Calculated properties

monoclinic titanium tungsten nickel silicide (TiW2NiSi4) (Pm) (+1.2% uniaxial strain along [010]) was studied in HSE06, where its near-Fermi-level density of states (DOS, window half-width ≈ 0.2 eV) equals 0.505 states/eV per atom.
BaIn4Sb2 (C2/m) was studied in PBEsol, where its near-Fermi-level density of states (DOS, window half-width ≈ 0.2 eV) equals 0.307 states/eV per atom.
tetragonal titanium indium gallium nitride (Ti6InGaN2) (P4/mmm) was studied in LDA (remark: doubtful: the average over energy may be far from the value at the Fermi level itself, and can even change the other way), where its near-Fermi-level density of states (DOS, window half-width ≈ 0.2 eV) equals 0.974 states/eV per atom.
trigonal CGe3Sn2 (P3m1) was studied in BLYP, where its near-Fermi-level density of states (DOS, window half-width ≈ 0.2 eV) equals 0.106 states/eV per atom.
Within MS0, YAu2Sn2 (P4/nmm) is found to have a near-Fermi-level density of states (DOS, window half-width ≈ 0.2 eV) of 0.287 states/eV per atom.
tetragonal intermetallic FeCo2Ni (I-4m2) (-1.6% biaxial strain in the (001) plane) was studied in LDA, where its near-Fermi-level density of states (DOS, window half-width ≈ 0.2 eV) equals 1.042 states/eV per atom, its ⟨vF⟩ equals 2.701 10⁵ m/s, its spin polarization near the Fermi level equals -25.13 %, its max. atomic spin moment ms equals 2.389 Bohr magnetons, its MAE (positive for easy axis) equals 0.070 meV atom⁻¹ and its K_MCA (> 0 for an easy axis) equals 1.112 MJ/m³.
Within r²SCAN, hexagonal intermetallic TiPdNiAl (P-6m2) (+2% biaxial strain in the (10-10) plane) (remark: doubtful: the differences between the cells may be largely numerical noise or rounding) is found to have a near-Fermi-level density of states (DOS, window half-width ≈ 0.2 eV) of 0.691 states/eV per atom.
rhombohedral intermetallic Ru3Co2Al5 (R-3m) (at 12 GPa) was studied in PBEsol, where its near-Fermi-level density of states (DOS, window half-width ≈ 0.2 eV) equals 0.621 states/eV per atom.
monoclinic Ge3Ni4Si (Pm) was studied in revTPSS, where its near-Fermi-level density of states (DOS, window half-width ≈ 0.2 eV) equals 0.279 states/eV per atom.
Within r²SCAN, trigonal intermetallic Ni2Cu3 (P-3m1) is found to have a near-Fermi-level density of states (DOS, window half-width ≈ 0.2 eV) of 1.068 states/eV per atom.
tetragonal intermetallic MoNi4 (I4/m) was studied in LAK, where its near-Fermi-level density of states (DOS, window half-width ≈ 0.2 eV) equals 0.966 states/eV per atom.
Ni2InBi (P4mm) was studied in PBEsol, where its near-Fermi-level density of states (DOS, window half-width ≈ 0.2 eV) equals 0.449 states/eV per atom and its ⟨vF⟩ equals 5.109 10⁵ m/s.
orthorhombic intermetallic Zn7Cu (Fmmm) was studied in PBEsol, where its near-Fermi-level density of states (DOS, window half-width ≈ 0.2 eV) equals 0.297 states/eV per atom.
Within r2SCAN+rVV10, trigonal PtSeTe (P3m1) is found to have a near-Fermi-level density of states (DOS, window half-width ≈ 0.2 eV) of 0.303 states/eV per atom and a ⟨vF⟩ of 5.085 10⁵ m/s.
HfAuGeSi (P4/nmm) (on the lattice of HfCuGeSi) was studied in WC, where its near-Fermi-level density of states (DOS, window half-width ≈ 0.2 eV) equals 0.368 states/eV per atom.
Within OFR2, rhombohedral strontium bismuth oxide (Sr3BiO6) (R-3) (-0.5% uniaxial strain along [0001]) (remark: doubtful: the average over energy may be far from the value at the Fermi level itself, and can even change the other way) is found to have a near-Fermi-level density of states (DOS, window half-width ≈ 0.2 eV) of 1.234 states/eV per atom.
tetragonal manganese iron lead silicide (Mn4Fe2PbSi) (P-4m2) was studied in OFR2 (remark: doubtful), where its near-Fermi-level density of states (DOS, window half-width ≈ 0.2 eV) equals 0.529 states/eV per atom, its spin polarization near the Fermi level equals 85.21 % and its max. atomic spin moment ms equals 3.077 Bohr magnetons.
ZrPd8 (I4/mmm) was studied in MS-B86bl, where its near-Fermi-level density of states (DOS, window half-width ≈ 0.2 eV) equals 0.930 states/eV per atom.
monoclinic AgGe2SnTe4 (P2/m) was studied in LDA, where its near-Fermi-level density of states (DOS, window half-width ≈ 0.2 eV) equals 0.453 states/eV per atom.
Within LDA, orthorhombic As2GaPSb2 (Imm2) (on the lattice of In2GaPAs2) is found to have a near-Fermi-level density of states (DOS, window half-width ≈ 0.2 eV) of 0.543 states/eV per atom.
monoclinic SSc4Se5 (C2/m) (+2.4% uniaxial strain along [100], other dimensions held) was studied in r²SCAN, where its near-Fermi-level density of states (DOS, window half-width ≈ 0.2 eV) equals 0.053 states/eV per atom, its E(ε) − E(0) equals 4.309 meV atom⁻¹ and its σ_uniaxial (tensile > 0) equals 2.471 GPa.
PdCoSn6 (R-3) was studied in r2SCAN+rVV10, where its near-Fermi-level density of states (DOS, window half-width ≈ 0.2 eV) equals 0.594 states/eV per atom.
Within HSE12s, monoclinic AlInPSb (P21/m) (+1% biaxial strain in the (001) plane) is found to have a near-Fermi-level density of states (DOS, window half-width ≈ 0.2 eV) of 0.236 states/eV per atom, an E(ε) − E(0) of 1.324 meV atom⁻¹ and a mean in-plane stress σ∥ (positive = tensile) of 0.897 GPa.
rhombohedral titanium tantalum molybdenum oxide (TiTaMo2O6) (R3) was studied in r²SCAN (remark: doubtful: a missing or small moment may come from starting with too little spin, or none), where its near-Fermi-level density of states (DOS, window half-width ≈ 0.2 eV) equals 0.719 states/eV per atom.